When AgNiTi4 (P4/mmm, #123) (on the lattice of Ti4NiCu) is calculated with HSE06 hybrid DFT, the electronic density of states near the Fermi level (within about 0.2 eV) is 0.447 states/eV per atom.
We ran WC on ordered Ba0.5Sr0.5FeS3 (Fm-3m, #225) and found that its electronic density of states near the Fermi level (within about 0.2 eV) is 0.792 states/eV per atom, its spin polarization near E_F is -37.06 % and its max. atomic spin moment m_s is 2.539 Bohr magnetons.
We ran HSE06 hybrid DFT on CuIr2 (P-3m1, #164) and found that its electronic density of states near the Fermi level (within about 0.2 eV) is 0.551 states/eV per atom, its Fermi-surface average of v_F is 6.928 10⁵ m/s, its modulus of rigidity (Hill average) is 140.7 GPa, its Hill Young's modulus E_H is 362.1 GPa, its elastic stiffness c11 is 587.9 GPa and its elastic stiffness c12 is 188.6 GPa.
We ran r2SCAN+rVV10 on GaSb3STe5 (R3m) (at 2 GPa) and found that its electronic density of states near the Fermi level (within about 0.2 eV) is 0.123 states/eV per atom.
When C3TaV2W3 (P3m1, #156) (on the lattice of TaNb2W3C3) is calculated with HSE06 hybrid DFT, the electronic density of states near the Fermi level (within about 0.2 eV) is 0.348 states/eV per atom.
We ran r2SCAN meta-GGA on V3Ag4 (P6/mmm) (on the lattice of V3Pd4) and found that its electronic density of states near the Fermi level (within about 0.2 eV) is 0.789 states/eV per atom.
When ordered Zr0.5Ti0.5W2 (F-43m, #216) is calculated with GGA-PBEsol, the electronic density of states near the Fermi level (within about 0.2 eV) is 0.453 states/eV per atom, the Drude ħω_p (rms average over x, y and z) is 4.646 eV and the orientationally averaged ρλ figure of merit is 14.59 10⁻¹⁶ Ω m².
We ran GGA-PBEsol on TaSi3Ge4 (Pm) and found that its electronic density of states near the Fermi level (within about 0.2 eV) is 0.517 states/eV per atom.
When ScNi4Sb (F-43m) is calculated with GGA-PBEsol (remark: doubtful: the average over energy may be far from the value at the Fermi level itself, and can even change the other way), the electronic density of states near the Fermi level (within about 0.2 eV) is 0.982 states/eV per atom.
When InNiSn (F-43m, #216) is calculated with OFR2, the electronic density of states near the Fermi level (within about 0.2 eV) is 0.360 states/eV per atom and the Fermi-surface average of v_F is 9.487 10⁵ m/s.
When AlCuHfRh (F-43m, #216) is calculated with MS0, the electronic density of states near the Fermi level (within about 0.2 eV) is 0.556 states/eV per atom and the Fermi-surface average of v_F is 4.442 10⁵ m/s.
We ran GGA-PBEsol on YTiAu2Ge2 (P3m1) and found that its electronic density of states near the Fermi level (within about 0.2 eV) is 0.590 states/eV per atom, its modulus of rigidity (Hill average) is 45.05 GPa, its Hill Young's modulus E_H is 119.2 GPa, its elastic stiffness c11 is 211.7 GPa, its elastic stiffness c12 is 117.7 GPa and its elastic stiffness c13 is 75.67 GPa.
We ran r2SCAN-L on CNTaZr (Pmm2, #25) (on the lattice of HfZrCN) and found that its electronic density of states near the Fermi level (within about 0.2 eV) is 0.242 states/eV per atom.
When CuZn2Ga (Pmm2) is calculated with HSE12s, the electronic density of states near the Fermi level (within about 0.2 eV) is 0.202 states/eV per atom and the Fermi-surface average of v_F is 11.31 10⁵ m/s.
When GeNb6Pt (Pm-3, #200) is calculated with SG4 (remark: doubtful: the average over energy may be far from the value at the Fermi level itself, and can even change the other way), the electronic density of states near the Fermi level (within about 0.2 eV) is 1.491 states/eV per atom.
We ran PBEsol+D3(BJ) on Cu2Al3 (P-3m1) and found that its electronic density of states near the Fermi level (within about 0.2 eV) is 0.228 states/eV per atom.
We ran GGA-PBEsol on Lu3MgO (Pm-3m, #221) (+1% biaxial strain in the (111) plane) and found that its electronic density of states near the Fermi level (within about 0.2 eV) is 0.533 states/eV per atom, its strain energy E_s is 2.134 meV per atom and its mean biaxial stress (tension positive) is 1.712 GPa.
When AuV (P4/nmm, #129) (at 4 GPa) is calculated with r2SCAN+SOC, the electronic density of states near the Fermi level (within about 0.2 eV) is 0.599 states/eV per atom, the max. atomic spin moment m_s is 0.792 Bohr magnetons and the magnitude of the largest atomic orbital magnetic moment is 0.004 Bohr magnetons.
When AgCoIrNi (Pmm2, #25) is calculated with r2SCAN meta-GGA, the electronic density of states near the Fermi level (within about 0.2 eV) is 0.907 states/eV per atom, the Fermi-surface average of v_F is 2.744 10⁵ m/s, the spin polarization near E_F is -53.75 % and the max. atomic spin moment m_s is 2.149 Bohr magnetons.
We ran GGA-PBEsol on ordered Ta0.2Nb0.8 (I4/mmm, #139) (on the lattice of TaMo4) and found that its electronic density of states near the Fermi level (within about 0.2 eV) is 1.295 states/eV per atom, its Drude ħω_p (rms average over x, y and z) is 9.140 eV, its ab-plane unscreened plasma frequency is 9.197 eV, its intraband plasma frequency ω_p (E ∥ c) is 9.027 eV, its orientationally averaged ρλ figure of merit is 4.110 10⁻¹⁶ Ω m² and its ρλ perpendicular to the c-axis is 4.017 10⁻¹⁶ Ω m².
When LaCo2Ga (R-3m) is calculated with AM05, the electronic density of states near the Fermi level (within about 0.2 eV) is 1.108 states/eV per atom, the Fermi-surface average of v_F is 2.500 10⁵ m/s, the spin polarization near E_F is -28.55 % and the max. atomic spin moment m_s is 0.357 Bohr magnetons.
We ran BLYP on AgIn4Ni (P4/mmm, #123) (at 3 GPa) and found that its electronic density of states near the Fermi level (within about 0.2 eV) is 0.432 states/eV per atom.
We ran WC on CaMg3 (Pm-3m, #221) (on the lattice of Mg3Y) and found that its electronic density of states near the Fermi level (within about 0.2 eV) is 0.614 states/eV per atom.
When Au2Cu2SbSn (I4mm, #107) (-1% biaxial strain in the (001) plane) is calculated with HSE06 hybrid DFT, the electronic density of states near the Fermi level (within about 0.2 eV) is 0.258 states/eV per atom, the strain energy E_s is 1.465 meV per atom and the mean biaxial stress (tension positive) is -1.122 GPa.
When PtSi2 (Fm-3m, #225) is calculated with GGA-PBEsol, the electronic density of states near the Fermi level (within about 0.2 eV) is 0.297 states/eV per atom, the Fermi-surface average of v_F is 6.537 10⁵ m/s, the Drude ħω_p (rms average over x, y and z) is 5.135 eV and the orientationally averaged ρλ figure of merit is 15.40 10⁻¹⁶ Ω m².
We ran MS-B86bl on LaP2Zn2 (I4/mmm, #139) (on the lattice of LaCu2P2) and found that its electronic density of states near the Fermi level (within about 0.2 eV) is 0.328 states/eV per atom.
We ran r2SCAN+rVV10 on Mo2S3Se3Ti (P3m1, #156) and found that its electronic density of states near the Fermi level (within about 0.2 eV) is 0.404 states/eV per atom, its modulus of rigidity (Hill average) is 31.88 GPa, its Hill Young's modulus E_H is 77.27 GPa, its elastic stiffness c11 is 150.0 GPa, its elastic stiffness c12 is 18.33 GPa and its elastic stiffness c13 is 21.15 GPa.
We ran HSE06 hybrid DFT on HfIrGa5 (P4/mmm) and found that its electronic density of states near the Fermi level (within about 0.2 eV) is 0.311 states/eV per atom.
When Al3VZr2 (R-3m, #166) (-2.4% uniaxial strain along [0001]) is calculated with TM, the electronic density of states near the Fermi level (within about 0.2 eV) is 0.917 states/eV per atom, the spin polarization near E_F is -8.02 % and the max. atomic spin moment m_s is 0.407 Bohr magnetons.
We ran rev-vdW-DF2 on Se2TaTe2W (P3m1, #156) and found that its electronic density of states near the Fermi level (within about 0.2 eV) is 0.516 states/eV per atom.
When In2NTi6 (P-3m1, #164) (on the lattice of Ti6Al2N) is calculated with HSE06 hybrid DFT, the electronic density of states near the Fermi level (within about 0.2 eV) is 0.767 states/eV per atom.
We ran r2SCAN meta-GGA on ordered W0.5Mo0.5SiC2 (P3m1, #156) (+2% uniaxial strain along [0001]) and found that its electronic density of states near the Fermi level (within about 0.2 eV) is 0.397 states/eV per atom, its strain energy E_s is 6.020 meV per atom and its uniaxial stress (+ tensile, − compressive) is 8.392 GPa.